gas-phase dissociation AsH2(NEt2)⁺ → AsH(NEt2)⁺ + H by ωB97M-V//ωB97X-D3(BJ) (remark: not checked against measurements; the ion is at best metastable) => D(0 K) 1.84 eV
gaseous SiHBr2, name: dibromosilyl radical by ωB97M-V without VV10//ωB97X-D3(BJ) (remark: not checked against measurements) => α_iso (static, electronic) 10.9 Å^3
an antiparallel bilayer of SnS2 with its upper layer shifted 1/6 of the cell's long diagonal from AbC CbA stacking, under a vertical pressure of 1 GPa, sites lettered from the bottom, anions in capitals, AbC AcB is at 1/3 by r²SCAN+rVV10 (remark: not checked against measurements) => relative stacking energy (enthalpy) with AbC AcB set to zero 77.39 meV per unit cell, interlayer gap Δz between the interfacial atomic planes 3.296 angstrom, potential step (top vacuum minus bottom vacuum) 2.4 mV
non-crystalline SiO2 carrying 4.1 OH per nm² of surface, S atom (in a molecule with no bond to the surface; bonded to H and C; accepting an H bond from O, donating an H bond to O) of intact adsorbed PhSH, 0.69 nm⁻² coverage by r²SCAN+rVV10 (remark: one small patch, and a learned potential made the glass; the surface is metastable, as it has a lower form) => r(S-H) 1.35 angstrom, r(S-C) 1.77 angstrom, acceptor···H separation in the H bond accepted from O–H 2.16 angstrom, H···acceptor distance of the hydrogen bond donated to O 2.22 angstrom, z − z(top heavy atom of the adsorbate-free surface) 0.9 angstrom
gas-phase reaction RuCp2 + Si(NH2)4 → Ru(NHSi(NH2)3)Cp + CpH, second reactant: a molecular model of an amino group; surface modeled: silicon nitride by ωB97M-V//ωB97X-D3(BJ) (remark: not checked against measurements; the saddle lies below the separated products; another of the model's groups binds in the highest saddle, which may lie too low) => enthalpy of the singlet transition state relative to the separated reactants at 298 K 196.2 kJ/mol
gas-phase reaction SiCl3(CH2CH2CH3) + SiF(OSiH3)3 → SiFCl2(CH2CH2CH3) + SiCl(OSiH3)3, second reactant: a molecular model of a fluoride; surface modeled: silica by ωB97M-V//ωB97X-D3(BJ) (remark: not checked against measurements) => enthalpy of the singlet transition state relative to the separated reactants at 298 K 154.0 kJ/mol
amorphous oxide of In and Ga in the atomic ratio 1:5, O atom (bonded to 3 Ga at 1.80 to 1.98 Å), defect-free quenched configuration #2 by r2SCAN (remark: such values missed their lab check; a learned potential made the glass) => ¹⁷O C_Q 4.67 MHz, asymmetry parameter η of the electric field gradient tensor 0.47
TaN (P-6m2, no. 187), He bound to the N vacancy, He coordinated by 2 N and 4 Ta by r2SCAN (remark: rough, from a coarse k-mesh) => trace of the relaxation volume tensor 2.6 Å^3
silicon ad-atom on a single freestanding sheet of 2H-phase WSe2 by rev-vdW-DF2 (remark: such values missed their lab check) => charge-state transition level (0/-1) referenced to the VBM 1.79 eV, charge-state transition level (0/-1) under the CBM -0.19 eV, ε(0/-1) − E_vac -3.52 eV
bare Ru(0001), reaction Hf(NEtMe)4 → Hf(NEtMe)3* + NEtMe* (Hf(NEtMe)4 = tetrakis(ethylmethylamido)hafnium) at a full inhibitor layer of butanethiol (bound by BuSH → C4H9S* + ½ H2; 5.7 per nm²), less one molecule per cell,, 1.57 nm² cell by rev-vdW-DF2//r²SCAN+rVV10 (remark: not checked against measurements; from a constrained structure, not a true saddle) => transition-state energy relative to the separated reactants 5.01 eV, energy barrier with respect to the adsorbed state 5.64 eV, ΔE‡ shift of the TS level by the inhibitor (inhibited − uninhibited, best site on each) 7.32 eV
Al(CH3)2Cl2* on Al/Rh-terminated RhAl(110) by rev-vdW-DF2 (remark: this method missed its lab check) => formation energy (reference phases: Al(s), CH4(g), HCl(g), H2(g)) -2.31 eV
Cu (Fm-3m, no. 225), Ag_Cu-N_i pair, supercell, N_sites = 108 by PBEsol on rescaled r²SCAN geometries (remark: not checked against measurements; only an order of magnitude, with no vibrational entropy) => log₁₀ K_eq for the pairing reaction X + Y ⇌ XY at 100 °C (dilute limit, concentrations normalized per host atom) 2.2, log₁₀ K_eq for the pairing reaction X + Y ⇌ XY at 400 °C (dilute limit, concentrations normalized per host atom) 1.8